VC [Fm-3m], O at a vacancy trap on the C sublattice, O uptake from H2O with H2 evolution, at a site bordered by 6 V, counting the cost of creating the vacancy by moving one C to its elemental phase | r2SCAN meta-GGA (remark: not checked against measurements; run without spin, though r2SCAN would give the crystal moments) | energy of solution ΔE_sol (ZPE not included) -0.91 eV | zero-point-corrected energy of solution ΔE_sol -1.15 eV
the gas-phase ligand exchange SiH2(CH3)(N(CH3)2) + SiH4 → SiH3N(CH3)2 + SiH3CH3 | transition-state theory with Eckart tunneling on ωB97M-V//ωB97X-D3(BJ) (remark: not checked against measurements) | log10 of the bimolecular rate constant in cm³/(molecule·s) at 100 °C (high-pressure limit) -51.3 | log10 of the bimolecular rate constant in cm³/(molecule·s) at 200 °C (high-pressure limit) -43.5 | log10 of the bimolecular rate constant in cm³/(molecule·s) at 300 °C (high-pressure limit) -38.3 | log10 of the bimolecular rate constant in cm³/(molecule·s) at 400 °C (high-pressure limit) -34.7
α-Ga2O3 in space group R-3c with W on 1.56% of its Ga sites, N(W) = 6.5×10²⁰ cm⁻³, periodically repeated neutral dopants, lattice constants fixed at the undoped r2SCAN values, no SOC | LAK on r2SCAN geometries (remark: not checked against measurements) | mean energy of the minority-spin W d level in the conduction band above the valence band edge 6.73 eV | minority-spin W d conduction-band level bottom above the VBM 6.54 eV | upper edge of the minority-spin W d resonance in the conduction band relative to the VBM 6.95 eV | occupied fraction of the W d-derived minority-spin level inside the conduction band 0.0 % | W site projection of the spin-minority W d-derived conduction-band state 55 %
antipolar orthorhombic Hf0.5Zr0.5O2 (Pbca) with 12.5% of the cations replaced by Ta and 6.25% of the anions by N, fully relaxed Hf14Zr14Ta4O60N4 supercell, one special quasi-random structure | HSE06 on r2SCAN+rVV10 geometries (remark: not checked against measurements) | theoretical energy gap (counting any defect levels) 4.2 eV
amorphous Ga-Zn oxide (Ga:Zn = 2:1), Ga atom (bonded to 4 O at 1.78 to 1.87 Å), defect-free, quenched sample 8 | r2SCAN with semicore states (remark: such values missed their lab check; a learned potential made the glass) | C_Q (e²qQ/h) of ⁷¹Ga 16.0 MHz
corundum (Al2O3), W_Al, net magnetization 3 μB (q = 0), 2 μB (q = -1) | HISS (remark: a lower electronic state was found; a lower state was found; such values missed their lab check) | emission bandwidth at 0 K for hole capture by a center of charge -1 0.72 eV
bare Ir(111) surface, ordered monolayer of the phosphonic acid C11H23O3P (R-PO(OH)2 → RPO3H* + ½ H2, R = undec-10-enyl), packing density 5.24 molecules/nm², 1 per supercell | optB88-vdW on rev-vdW-DF2 geometries (remark: this kind of calculation missed its lab check; such changes were mostly too negative; noisy by about 0.05 eV) | overlayer-induced change in work function ΔW -2.29 eV
reaction of Pt(CH3O)(CH3)(CO)2 with CH3OH to form Pt(CH3O)2(CO)2 and CH4 in the gas phase | r2SCAN-D4//ωB97X-D3(BJ) (remark: the same calculation in ωB97M-V missed its lab check on transition metals' reaction enthalpies) | heat of reaction ΔH at 298 K -18.7 kJ mol⁻¹
hydrogen-terminated 4H-SiC(0001) with one Si-H bond per top-layer Si atom, etch step (*C)3Si• + SF4(g) → (*C)3SiF + SF3(g) (the dangling bond taking F from SF4), 0.98 nm² surface cell | r2SCAN+rVV10 (remark: on the hexagonally stacked one of this polytype's two terraces) | Si-F distance at the transition state (a bond that the reaction forms) 2.33 Å | scissile F–S bond length in the transition structure 1.84 Å | lower-bound value of the transition structure's imaginary frequency 383 cm⁻¹
shorted metal-ferroelectric-metal structure of Pca2_1 Hf0.5Zr0.5O2(001) with W(110) as top and bottom electrodes, 8 cation planes thick, ordered alloy, bcc W strained to fit the film, abrupt single-domain model, polarization counted from cubic fluorite, with 1/2 O removed and 1/2 N added for each outermost cation at its top interface | PBEsol on r2SCAN+rVV10 geometries (remark: not checked against measurements; such voltages were far off in lab checks, mostly with the wrong sign) | built-in potential Vbi (n-type Schottky barrier at the top electrode minus that at the bottom, at D = 0) -0.29 V
Si(001)–HfO2 interface, Hf atom (bonded to 5 O at 1.99 to 2.29 Å and 1 Si at 3.15 Å; 3.2 Å from the defect's centre; 2.3 Å into the amorphous HfO2 from the interface) at a Si dangling bond (backed by three Si) (charge -1; 0.3 Å into the Si from the interface) in a stack | HSE06 hybrid DFT (remark: one small model of the interface) | ground-state intrinsic atomic orbital charge q_IAO of Hf 1.52 e
RuAl [Pm-3m], in tension along [210], other stresses relaxed | r2SCAN meta-GGA (remark: past the first instability in r2SCAN) | tensile stress (true) at 17.5% extension 30.5 GPa | tensile stress (true) at 19.1% extension 31.3 GPa | tensile stress (true) at 19.7% extension 31.4 GPa | tensile stress (true) at 20% extension 31.3 GPa | tensile stress (true) at 20.6% extension 30.5 GPa | tensile stress (true) at 21.2% extension 24.9 GPa
reaction AlH3(N(CH3)3)* → AlH2(N(CH3)3)* + H* on Al-terminated Al3Ti(110) precovered with 10.0 Cl per nm², surface cell area 1.4 nm² | optB88-vdW//rev-vdW-DF2 (remark: the same calculation in rev-vdW-DF2 missed its lab check on clean surfaces' barriers; the layer has a lower arrangement that the search missed; the surface itself rearranges; the layer rearranges into a higher form than its reference, and a lower one may exist; may include a further rebuilding of the surface; any barrier to entering the layer is left out; no saddle, and the path may rise further) | top of the proposed energy profile, with the gas-phase reactant as the zero of energy -0.77 eV
low-density amorphous structure of InGaZnO4 at 5.53 grams per cubic centimetre, O atom (neighbours Zn at 1.95 Å (which has 4 O), Zn at 1.96 Å (5 O), In at 2.21 Å (6 O), In at 2.28 Å (6 O)), no defects, quench #8, broadening = 1 eV, energy calibrated to expt. ZnO peak | r2SCAN with half a core hole (remark: not checked against measurements; a learned potential made the glass) | absolute height of the 1st of 2 peaks in the oxygen K-edge absorption spectrum 0.99 Mb | O K-edge XANES peak height (absolute cross section, 2nd of 2 peaks) 0.96 Mb
ordered In0.125Al0.875N [Cm], vanadium substituting for Al, ordered alloy, Wyckoff position 4b, coordinated by 4 N at an average distance of 1.90 Å | HSE06 hybrid DFT (remark: this method missed its lab check on levels) | emission bandwidth at 300 K for electron capture by a center of charge +1 0.67 eV
GaAs [F-43m], N_As substitutional defect at a 90° Shockley partial with As core, Burgers vector 1/6⟨112⟩, line along ⟨110⟩, glide plane (111), core structure: glide set, with the double-period reconstruction, one defect per 16.0 Å of line | r2SCAN meta-GGA (remark: this method missed its lab check in Si) | defect–dislocation binding energy for q = 0, positive for attraction 0.89 eV